DFT results

Crystal	Space group	Case	Method	Remark	Formation energy [eV]
Ba2YHfO6	Fm-3m	neutral Y-on-Ba antisite, 40-atom cell, from the pure elements	HSE	doubtful: it includes the strain energy of another functional's geometry	-1.88
Sc₃HfAl₈	Cm	neutral vacancy on the Sc sublattice (V_Sc) (next to 12 Al, 1 Hf and 3 Sc), 36 atoms per supercell, pure elements as reference	BLYP	doubtful: it includes the strain energy of another functional's geometry	1.94